{"formula": "a-SiO2 (4.1 OH/nm²)", "case": "pentakis(dimethylamido)tantalum adsorbed on a full inhibitor layer of acetic acid (bound by AcOH + OH* → C2H3O2* + H2O; 3.4 per nm²), 1.45 nm² surface unit cell", "xc": "HSE06-D3(BJ)//r2SCAN+rVV10", "remark": "not checked against measurements; one patch of a glass that a learned potential made; the slab has a lower form", "adsorption energy of the intact molecule, negative when bound [eV]": -0.70}
{"formula": "bare W(110)", "case": "NH3 adsorbed on a full inhibitor layer of acetic acid (bound by AcOH → C2H3O2* + ½ H2; 7.4 per nm²), 1.48 nm² cell", "xc": "rev-vdW-DF2//r2SCAN+rVV10", "remark": "r2SCAN+rVV10 missed its lab check on layers' densities and losses", "adsorption energy of the intact molecule, negative when bound [eV]": -0.16}
{"formula": "a-Al2O3 (7.2 OH/nm²)", "case": "SiCl4 adsorbed, 1.11 nm² surface unit cell", "xc": "optB88-vdW//r2SCAN+rVV10", "remark": "not checked against measurements; includes a surface proton's move; one patch of a glass that a learned potential made; the slab has a lower form", "adsorption energy of the intact molecule, negative when bound [eV]": -0.87}
{"formula": "clean (100)-oriented TiN surface", "case": "MoCl5 adsorbed on a full inhibitor layer of 1,2,4-triazole (bound by triazole → C2H2N3* + ½ H2; 5.6 per nm²), 1.78 nm² surface unit cell", "xc": "r2SCAN+rVV10", "remark": "not checked against measurements", "adsorption energy of the intact molecule, negative when bound [eV]": -1.31}
{"formula": "amorphous Si3N4 surface with 4.3 NH2 nm⁻² and 4.3 NH nm⁻²", "case": "(3-aminopropyl)triethoxysilane adsorbed, 1.16 nm² surface unit cell", "xc": "r2SCAN+rVV10", "remark": "not checked against measurements; crowded by its periodic images; one patch of a glass that a learned potential made; the slab has a lower form", "adsorption energy of the intact molecule, negative when bound [eV]": -1.37}
{"formula": "bare Mo(110) surface", "case": "Mo(CO)6 adsorbed on a full inhibitor layer of HCOOH (bound by HCOOH → CHO2* + ½ H2; 7.2 per nm²), 1.54 nm² surface unit cell", "xc": "rev-vdW-DF2//r2SCAN+rVV10", "remark": "not checked against measurements", "adsorption energy of the intact molecule, negative when bound [eV]": -0.30}
{"formula": "bare Ru(0001) surface", "case": "HfI4 adsorbed on a full inhibitor layer of pyridine (bound by pyridine → pyridine*; 2.5 per nm²), 1.57 nm² surface unit cell", "xc": "rev-vdW-DF2//r2SCAN+rVV10", "remark": "not checked against measurements", "adsorption energy of the intact molecule, negative when bound [eV]": -0.58}
{"formula": "hydroxylated monoclinic ZrO2(-111), with 4.5 bridging OH per nm²", "case": "dicarbonyl(cyclopentadienyl)(ethyl)ruthenium adsorbed, 1.33 nm² cell", "xc": "rev-vdW-DF2//r2SCAN+rVV10", "remark": "not checked against measurements", "adsorption energy of the intact molecule, negative when bound [eV]": -0.71}
{"formula": "bare Cu(111) surface", "case": "acetic acid adsorbed, 0.88 nm² surface unit cell", "xc": "r2SCAN+rVV10", "adsorption energy of the intact molecule, negative when bound [eV]": -0.67}
{"formula": "a-HfO2 (6.7 OH/nm²)", "case": "WF6 adsorbed, 1.19 nm² surface unit cell", "xc": "rev-vdW-DF2//r2SCAN+rVV10", "remark": "not checked against measurements; includes a rearrangement of the surface; one patch of a glass that a learned potential made", "adsorption energy of the intact molecule, negative when bound [eV]": -1.96}